Simulation summary

orthorhombic VOF (Pnma), temperature: 300 by Boltzmann equation in PET-OMat, on a structure that the potential relaxed and DFT didn't → direction-averaged lattice thermal conductivity at 300 K from the phonon BTE with a machine-learning interatomic potential 10.43 W/(m·K), MLIP-BTE lattice thermal conductivity κ_L in the best-conducting direction at 300 K 19.58 W/(m·K), smallest principal value of the MLIP-based BTE lattice thermal conductivity tensor at 300 K 5.65 W/(m·K), ratio of κ_L along the most conductive direction to that along the least conductive at 300 K (Boltzmann transport, ML interatomic potential) 3.47, κ_L,avg (300 K, isotopically pure, BTE, MLIP) 10.43 W/(m·K), avg. phonon linewidth/frequency (300 K, BTE, ML potential) 1.67 %
cubic PtP2 (Pa-3), temperature: 300 by Boltzmann equation in PET-MAD, on a structure that the potential relaxed and DFT didn't → direction-averaged lattice thermal conductivity at 300 K from the phonon BTE with a machine-learning interatomic potential 47.45 W/(m·K), MLIP-BTE lattice thermal conductivity κ_L in the best-conducting direction at 300 K 47.45 W/(m·K), smallest principal value of the MLIP-based BTE lattice thermal conductivity tensor at 300 K 47.45 W/(m·K), ratio of κ_L along the most conductive direction to that along the least conductive at 300 K (Boltzmann transport, ML interatomic potential) 1.00, κ_L,avg (300 K, isotopically pure, BTE, MLIP) 48.77 W/(m·K), avg. phonon linewidth/frequency (300 K, BTE, ML potential) 0.30 % [lab value: thermal conductivity 0.26 W/(cm K) (polycrystal, 300 K, hot-pressed sample)]
monoclinic KAuAl2Te4 (C2/c), temperature: 300 by Boltzmann equation in PET-MAD, on a structure that the potential relaxed and DFT didn't → direction-averaged lattice thermal conductivity at 300 K from the phonon BTE with a machine-learning interatomic potential 0.29 W/(m·K), MLIP-BTE lattice thermal conductivity κ_L in the best-conducting direction at 300 K 0.35 W/(m·K), smallest principal value of the MLIP-based BTE lattice thermal conductivity tensor at 300 K 0.24 W/(m·K), ratio of κ_L along the most conductive direction to that along the least conductive at 300 K (Boltzmann transport, ML interatomic potential) 1.48, κ_L,avg (300 K, isotopically pure, BTE, MLIP) 0.29 W/(m·K), avg. phonon linewidth/frequency (300 K, BTE, ML potential) 3.82 %
cubic MgZn3S4 (P-43m), temperature: 300 by Boltzmann equation in PET-MAD, on a structure that the potential relaxed and DFT didn't → direction-averaged lattice thermal conductivity at 300 K from the phonon BTE with a machine-learning interatomic potential 21.40 W/(m·K), MLIP-BTE lattice thermal conductivity κ_L in the best-conducting direction at 300 K 21.40 W/(m·K), smallest principal value of the MLIP-based BTE lattice thermal conductivity tensor at 300 K 21.40 W/(m·K), ratio of κ_L along the most conductive direction to that along the least conductive at 300 K (Boltzmann transport, ML interatomic potential) 1.00, κ_L,avg (300 K, isotopically pure, BTE, MLIP) 22.45 W/(m·K), avg. phonon linewidth/frequency (300 K, BTE, ML potential) 1.17 %